First-principles data

Calculations on the (010) facet of ordered W₀.₈Mo₀.₂ (space group Fmmm, No. 69) (4.5 Å film) with revPBE (remark: doubtful: it includes the strain energy of another functional's geometry) yield a surface energy of 3.1 J m-2.

Calculations on the (11-20) surface of Al2NP (space group P3m1) (5.2 Å film) with DFT-PBE yield a surface energy of 0.7 J m-2.

Calculations on the (100) surface of Cs2CuNbSe4 (space group Fddd) (7.2 Å film) with DFT-PBEsol yield a surface energy of 0.9 J m-2.

Calculations on the (0001) facet of alpha-O₃Ti₂ (4.7 Å film) with CHGNet 0.3.0 (machine-learned potential) yield a surface energy of 0.8 J m-2.

With DFT (LDA), we obtain for the (0001) facet of hcp Fe (5.7 Å film) (remark: doubtful) a surface energy of 3.5 J m-2. In the lab, Fe (δ, Im-3m) shows a mean surface energy of 1.91 J/m² (at melting point, in argon, zero creep).

Calculations on the (10-10) surface of CoAl (space group R-3m) (6.2 Å film) with PET-OMat-S (machine-learned potential) yield a surface energy of 1.5 J m-2.

Calculations on the (100) facet of ordered Sn₀.₅Ge₀.₅O₂ (space group I4̄m2, No. 119) (3.9 Å film) with DFT-PBE yield a surface energy of 0.6 J m-2.

Calculations on the (112̄0) facet of trigonal CTi₂ (space group R3̄m, No. 166) (7.7 Å film) with DFT-PBE yield a surface energy of 2.9 J m-2.

With DFT-PBE, we obtain for the (101̄0) facet of wurtzite CdTe (space group P6₃mc, No. 186) (16.2 Å film) a surface energy of 0.2 J m-2.

Calculations on the (001) facet of alpha-MoSi₂ (space group I4/mmm, No. 139) (15.6 Å film) with DFT-PBE (remark: doubtful: it includes the strain energy of another functional's geometry) yield a surface energy of 2.3 J m-2.

Calculations on the (010) facet of Ta₂W₃ (space group Fmmm, No. 69) (6.8 Å film) with PET-OMat-S (machine-learned potential) yield a surface energy of 2.9 J m-2.

Calculations on the (100) facet of O₄PbRu (space group P4̄2₁m, No. 113) (4.7 Å film) with DFT-PBE yield a surface energy of 0.3 J m-2.

With DFT-PBE, we obtain for the (001) surface of TiO2 (space group Pnma) (13.5 Å film) (remark: doubtful: it includes the strain energy of another functional's geometry) a surface energy of 0.6 J m-2. Experiment gives TiO2 (rutile, P42/mnm) a mean surface energy of 2.2 J/m² (calorimetry).

Calculations on the (010) facet of NbSb₂ (space group C2/m, No. 12) (7.2 Å film) with DFT-PBEsol yield a surface energy of 1.4 J m-2.

Calculations on the (10-10) surface of wurtzite GaN (space group P63mc) (5.6 Å film) with CHGNet 0.3.0 (machine-learned potential) yield a surface energy of 1.0 J m-2.

With DFT (LDA), we obtain for the (010) surface of ZrTiSi4 (space group Pmmn) (3.6 Å film) a surface energy of 1.9 J m-2.

With DFT-PBEsol, we obtain for the (001) facet of F₆Li₂Pt (space group P4₂/mnm, No. 136) (18.3 Å film) a surface energy of 0.3 J m-2.

With DFT-PBE, we obtain for the (100) facet of η2-AlCu (11.0 Å film) a surface energy of 1.5 J m-2.

Calculations on the (110) facet of zinc-blende CTa (5.1 Å film) with PET-MAD-S 1.6 (machine-learned potential) yield a surface energy of 2.4 J m-2. When CTa (phase not stated) is measured, the mean surface energy is 1.29 J/m² (1373 K).

Calculations on the (001) facet of altaite (PbTe) (19.3 Å film) with DFT-PBEsol yield a surface energy of 0.2 J m-2.

With DFT-PBEsol, we obtain for the (100) surface of GaAl4As5 (space group I-4) (18.0 Å film) a surface energy of 1.3 J m-2.

With SevenNet-l3i5 (machine-learned potential), we obtain for the (110) facet of In₂NP (space group Pmc2₁, No. 26) (10.0 Å film) a surface energy of 0.6 J m-2.

With DFT-PBE, we obtain for the (110) facet of AgNi (space group Pm3̄m, No. 221) (12.7 Å film) (remark: doubtful: it includes the strain energy of another functional's geometry) a surface energy of 1.2 J m-2.

Calculations on the (11-20) surface of TiTaCN (space group R3m) (6.1 Å film) with DFT-PBEsol yield a surface energy of 3.3 J m-2.